Formula; Method; Remark; Result
a-ZnO-SiO2-WO3-MgO (molar ratio 50:23:20:7); r²SCAN with HSE06's shift; a learned potential made the glass; "calculated Tauc optical gap 4.31 eV; refractive index (633 nm) 1.841"
a-Si0.68Ca0.2B0.12O1.54N0.13; r²SCAN with HSE06's shift; a learned potential made the glass; "calculated Tauc optical gap 6.32 eV; refractive index (633 nm) 1.574"
a-ZnO-GeO2-WO3-In2O3 (molar ratio 50:25:20.8:4.2); r²SCAN with HSE06's shift; a learned potential made the glass; "calculated Tauc optical gap 3.99 eV; refractive index (633 nm) 1.912"
amorphous Ge40As10Sb5Te45; r²SCAN with HSE06's shift; "a learned potential made the glass; this method failed a lab check: Tauc gap, between like materials"; calculated Tauc optical gap 0.356 eV
a-Si0.65Al0.35O0.73N0.73; r²SCAN with HSE06's shift; a learned potential made the glass; "calculated Tauc optical gap 5.19 eV; refractive index (633 nm) 1.827"
a-Se70Te25Ag5; r²SCAN with HSE06's shift; "a learned potential made the glass; this method failed a lab check: Tauc gap, between like materials"; calculated Tauc optical gap 0.698 eV
a-La2O3-ZrO2 (molar ratio 60:40); r²SCAN with HSE06's shift; a learned potential made the glass; "calculated Tauc optical gap 5.08 eV; refractive index (633 nm) 2.094"
a-Sb41Te27As20S12; r²SCAN with HSE06's shift; "a learned potential made the glass; this method failed a lab check: Tauc gap, between like materials"; calculated Tauc optical gap 0.514 eV
amorphous Si50Ta24Hf21Zr5 oxide; r²SCAN with HSE06's shift; a learned potential made the glass; "calculated Tauc optical gap 5.35 eV; refractive index (633 nm) 1.750"
amorphous Sb50As20S30; r²SCAN with HSE06's shift; "a learned potential made the glass; this method failed a lab check: Tauc gap, between like materials"; calculated Tauc optical gap 0.485 eV
a-HfO2-SiO2-Al2O3 (molar ratio 87.2:10.3:2.6); r²SCAN with HSE06's shift; a learned potential made the glass; "calculated Tauc optical gap 5.63 eV; refractive index (633 nm) 2.026"
amorphous Ge24Te44Se32; r²SCAN with HSE06's shift; "a learned potential made the glass; this method failed a lab check: Tauc gap, between like materials"; calculated Tauc optical gap 0.821 eV